When Si–N bond cleavage by F⁻ in the silicon nitride cluster model SiF3-NH2 in aqueous solution (with 3 extra explicit water molecules and 1 M etchant, via an associative route) is calculated with LC-ωPBE-D3(BJ)/SMD//B3LYP-D4 (remark: this method missed its lab check; in ωB97M-V/SMD it lies below a neighboring minimum, so is no barrier from that side), the TS3 Gibbs energy vs. free reactants (2 H transfers, 25 °C) is 11.0 kJ mol⁻¹.

When Ga-substituted Al0.67Sc0.33N in the layered hexagonal phase, kept flat, with Ga at 16.7% cation-site occupancy (in-plane lattice fixed to that of wurtzite (0001) at +2% biaxial strain, one Al24Sc16Ga8N48 special quasirandom structure) is calculated with r2SCAN+rVV10, the mean Al charge state from Bader partitioning, positive for electron loss is 2.51 e, the mean Sc charge state from Bader partitioning, positive for electron loss is 1.87 e, the mean Ga charge state from Bader partitioning, positive for electron loss is 1.69 e and the mean N charge state from Bader partitioning, positive for electron loss is -2.16 e.